Computed values

Compound	Symmetry	Theory	Remark	m$_{e}$* [m₀]
rhombohedral BaLi$_{2}$Na$_{2}$P$_{2}$	R-3m	vdW-DF-cx	-	0.37
CsCdClBr2	P21/m	r²SCAN	-	0.43
triclinic AlNaP$_{2}$SeS$_{5}$	P1	r2SCAN+D3(BJ)	-	0.56
Ba5Sb2OSe	P4/mmm	r²SCAN	-	0.27
monoclinic ZrAg$_{2}$KCsS$_{4}$	P2	LDA	-	0.37
rhombohedral ordered In$_{0.5}$Al$_{2.5}$N$_{2}$As	R3	LDA	-	0.21
monoclinic InCdAgSe$_{3}$	Cm	r2SCAN+D3(BJ)-ATM	doubtful: the gap is so narrow that the bands may be inverted	0.06
Cd4STe3	I-42m	r2SCAN+D4+SOC	-	0.10
rhombohedral ordered In$_{0.125}$Ga$_{0.375}$Al$_{0.5}$As	R3m	LDA	-	0.05
tetragonal HfPb$_{2}$O$_{4}$	P4$_{2}$/mbc	r2SCAN+rVV10	-	0.49
InGaSe2	P-1	r²SCAN	-	0.24
monoclinic TaK$_{3}$Se$_{3}$S	Cm	GGA-PBEsol	doubtful	2.27